Calculated properties

When the cerium palladium zinc oxide Ce₂PdZnO₆ in R-3 is calculated with r2SCAN meta-GGA (remark: doubtful: the cell is unstable against strain in DFT), the shear modulus (Hill average) is 25.51 GPa, the Young's modulus (Hill average) is 66.91 GPa, the elastic constant C11 is 172.5 GPa, the elastic constant C12 is 109.8 GPa, the elastic constant C13 is 11.13 GPa and the elastic constant C33 is 55.76 GPa.

When intermetallic Hf₂AgCu in P4mm is calculated with PET-MAD-S 1.6 (machine-learned potential), the shear modulus (Hill average) is 52.07 GPa, the Young's modulus (Hill average) is 136.8 GPa, the elastic constant C11 is 162.7 GPa, the elastic constant C12 is 107.0 GPa, the elastic constant C13 is 99.84 GPa and the elastic constant C33 is 159.6 GPa.

We ran PET-OMAD-S (machine-learned potential) on Ga4AlSb5 in I-4 and found that its shear modulus (Hill average) is 27.00 GPa, its Young's modulus (Hill average) is 68.33 GPa, its elastic constant C11 is 78.66 GPa, its elastic constant C12 is 30.24 GPa, its elastic constant C13 is 36.75 GPa and its elastic constant C33 is 72.50 GPa.

We ran DFT (PBEsol) on the aluminum telluride Al₂Te₃ in Imm2 and found that its shear modulus (Hill average) is 16.68 GPa, its Young's modulus (Hill average) is 41.34 GPa, its Poisson's ratio (Hill average) is 0.239, its longitudinal speed of sound in a polycrystal is 3.240 km/s and its transverse speed of sound in a polycrystal is 1.897 km/s.

We ran SevenNet-l3i5 (machine-learned potential) on intermetallic CdYAl₄ in Immm and found that its shear modulus (Hill average) is 25.18 GPa, its Young's modulus (Hill average) is 66.28 GPa, its Poisson's ratio (Hill average) is 0.316, its longitudinal speed of sound in a polycrystal is 4.677 km/s, its transverse speed of sound in a polycrystal is 2.426 km/s and its elastic Debye temperature is 297.8 K.

We ran MACE-MPA-0 (machine-learned potential) on the gold nickel antimonide AuNiSb in F-43m and found that its shear modulus (Hill average) is 13.22 GPa, its Young's modulus (Hill average) is 37.97 GPa, its elastic constant C11 is 128.8 GPa, its elastic constant C12 is 82.88 GPa, its elastic constant C44 is 8.98 GPa and its Poisson's ratio (Hill average) is 0.436.

When Cd₂Hg₂SSe₂Te in Amm2 is calculated with Stillinger-Weber (force field), the shear modulus (Hill average) is 23.20 GPa, the Young's modulus (Hill average) is 60.57 GPa, the Poisson's ratio (Hill average) is 0.305, the longitudinal speed of sound in a polycrystal is 3.469 km/s, the transverse speed of sound in a polycrystal is 1.837 km/s and the elastic Debye temperature is 200.2 K.

We ran rev-vdW-DF2 on AsP₅ in Cm and found that its shear modulus (Hill average) is 25.98 GPa, its Young's modulus (Hill average) is 61.89 GPa and its Poisson's ratio (Hill average) is 0.191.

When EuGe2-type CaSi₂ is calculated with PET-OMAD-S (machine-learned potential), the shear modulus (Hill average) is 26.81 GPa, the Young's modulus (Hill average) is 69.61 GPa, the elastic constant C11 is 121.7 GPa, the elastic constant C12 is 59.27 GPa, the elastic constant C13 is 39.45 GPa and the elastic constant C33 is 54.63 GPa.

When intermetallic Zn₃RhGa₂ in Immm is calculated with MACE-MPA-0 (machine-learned potential), the shear modulus (Hill average) is 23.01 GPa, the Young's modulus (Hill average) is 62.64 GPa, the Poisson's ratio (Hill average) is 0.361, the longitudinal speed of sound in a polycrystal is 3.787 km/s, the transverse speed of sound in a polycrystal is 1.767 km/s and the elastic Debye temperature is 232.8 K.

We ran MACE-MPA-0 (machine-learned potential) on AgHf2Ti in P4/mmm and found that its shear modulus (Hill average) is 41.41 GPa, its Young's modulus (Hill average) is 110.9 GPa, its elastic constant C11 is 186.5 GPa, its elastic constant C12 is 56.26 GPa, its elastic constant C13 is 101.7 GPa and its elastic constant C33 is 141.4 GPa.

We ran PET-OMat-S (machine-learned potential) on Rh2PdZn3 in P4/mmm and found that its shear modulus (Hill average) is 66.80 GPa, its Young's modulus (Hill average) is 175.4 GPa, its elastic constant C11 is 214.2 GPa, its elastic constant C12 is 127.6 GPa, its elastic constant C13 is 127.2 GPa and its elastic constant C33 is 216.3 GPa.

We ran PET-MAD-S 1.6 (machine-learned potential) on the strontium magnesium nitride Sr₃MgN in Pm-3m and found that its shear modulus (Hill average) is 22.70 GPa, its Young's modulus (Hill average) is 56.19 GPa, its elastic constant C11 is 69.80 GPa, its elastic constant C12 is 18.67 GPa, its elastic constant C44 is 20.96 GPa and its Poisson's ratio (Hill average) is 0.238.

We ran PET-OMat-S+D3(BJ) (machine-learned potential) on the lithium hafnium iodide Li₂HfI₆ in R-3 and found that its shear modulus (Hill average) is 11.08 GPa, its Young's modulus (Hill average) is 27.03 GPa, its elastic constant C11 is 39.61 GPa, its elastic constant C12 is 10.99 GPa, its elastic constant C13 is 5.39 GPa and its elastic constant C33 is 26.13 GPa.

We ran MACE-MPA-0 (machine-learned potential) on intermetallic Nb₂Fe₃Sn₂ in R3m and found that its shear modulus (Hill average) is 76.83 GPa, its Young's modulus (Hill average) is 203.9 GPa, its elastic constant C11 is 302.5 GPa, its elastic constant C12 is 149.8 GPa, its elastic constant C13 is 136.4 GPa and its elastic constant C33 is 314.8 GPa.

We ran PET-OMAD-S (machine-learned potential) on the calcium lutetium sulfide CaLuS₂ in P4/mmm and found that its shear modulus (Hill average) is 36.58 GPa, its Young's modulus (Hill average) is 94.22 GPa, its elastic constant C11 is 116.2 GPa, its elastic constant C12 is 89.04 GPa, its elastic constant C13 is 21.61 GPa and its elastic constant C33 is 169.7 GPa.

When the strontium cadmium sulfide Sr₃CdS₄ in Pm-3m is calculated with SevenNet-l3i5+D3(BJ) (machine-learned potential), the shear modulus (Hill average) is 30.50 GPa, the Young's modulus (Hill average) is 77.46 GPa, the elastic constant C11 is 121.0 GPa, the elastic constant C12 is 23.64 GPa, the elastic constant C44 is 22.09 GPa and the Poisson's ratio (Hill average) is 0.270.

When the titanium niobium silicide Ti₃NbSi₈ in Cm is calculated with MACE-MPA-0 (machine-learned potential), the shear modulus (Hill average) is 96.39 GPa, the Young's modulus (Hill average) is 238.9 GPa, the highest zone-centre vibration of the computed cell is 392.9 cm⁻¹, the energy of mixing from NbSi2 and TiSi2 in the Cmcm structure is -8.837 meV/atom, the Poisson's ratio (Hill average) is 0.239 and the longitudinal speed of sound in a polycrystal is 7.988 km/s.

When Ga₄SbAsBi₂ in I-4 is calculated with PET-OMat-S (machine-learned potential), the shear modulus (Hill average) is 24.82 GPa, the Young's modulus (Hill average) is 61.73 GPa, the highest zone-centre vibration of the computed cell is 218.9 cm⁻¹, the energy of mixing from Ga2SbBi and Ga2AsBi in the I-42d structure is 2.466 meV/atom, the Poisson's ratio (Hill average) is 0.243 and the longitudinal speed of sound in a polycrystal is 3.442 km/s.

We ran MACE-MPA-0+D3(BJ) (machine-learned potential) on the beryllium zinc sulfide BeZn₃S₄ in P-4m2 and found that its shear modulus (Hill average) is 37.83 GPa, its Young's modulus (Hill average) is 98.90 GPa, its elastic constant C11 is 148.2 GPa, its elastic constant C12 is 33.84 GPa, its elastic constant C13 is 71.55 GPa and its elastic constant C33 is 118.9 GPa.

When Ru₂GeO in R3m is calculated with MACE-MPA-0 (machine-learned potential) (remark: doubtful: the cell is unstable against strain in DFT), the shear modulus (Hill average) is 37.43 GPa, the Young's modulus (Hill average) is 106.1 GPa, the elastic constant C11 is 302.9 GPa, the elastic constant C12 is 158.8 GPa, the elastic constant C13 is 140.9 GPa and the elastic constant C33 is 447.1 GPa.

We ran PET-OMAD-S (machine-learned potential) on intermetallic Au₂AgAl in Cmmm and found that its shear modulus (Hill average) is 21.41 GPa, its Young's modulus (Hill average) is 60.93 GPa, its Poisson's ratio (Hill average) is 0.423, its longitudinal speed of sound in a polycrystal is 3.461 km/s, its transverse speed of sound in a polycrystal is 1.264 km/s and its elastic Debye temperature is 168.3 K.

When ScPtAs in F-43m is calculated with DFT-LDA, the shear modulus (Hill average) is 50.87 GPa, the Young's modulus (Hill average) is 136.0 GPa, the elastic constant C11 is 186.3 GPa, the elastic constant C12 is 115.3 GPa, the elastic constant C44 is 64.77 GPa and the Poisson's ratio (Hill average) is 0.337.

When ZnSnAsSb in I2₁2₁2₁ is calculated with PET-OMAD-S (machine-learned potential), the shear modulus (Hill average) is 23.25 GPa, the Young's modulus (Hill average) is 60.50 GPa, the Poisson's ratio (Hill average) is 0.301, the longitudinal speed of sound in a polycrystal is 3.798 km/s, the transverse speed of sound in a polycrystal is 2.026 km/s and the elastic Debye temperature is 222.1 K.